Task: estimate the RPBE//r²SCAN+rVV10 result for the reaction Zr* + 4 F* + 2 NH3(g) → ZrF2(NH2)2(g) + 2 HF(g) at the added Zr atom (originally bonded to 6 F) on β-ZrF4(100) with one added ZrF4 unit (1.54 nm^2 surface supercell) (remark: r2SCAN+rVV10 missed its lab check on which materials etch).
Answer: overall reaction energy per atom removed 2.34 eV

Q: What does RPBE//r²SCAN+rVV10 give for the reaction Zr* + 4 F* + Hhfac(g) → Zr vacancy + ZrF3(hfac)(g) + HF(g) at a top Zr atom (originally bonded to 6 F; already out on the surface, 6.4 Å from its lattice site) on fluorinated (-111) facet of m-ZrO2 carrying 18.0 F per square nanometre (rebuilt surface structure, A_cell = 1.33 nm²) (remark: r2SCAN+rVV10 missed its lab check on which materials etch; the surface has many rebuilt forms, and lower ones may exist; the surface is metastable, as it has a lower form)?
A: The overall reaction energy per atom removed is 1.14 eV.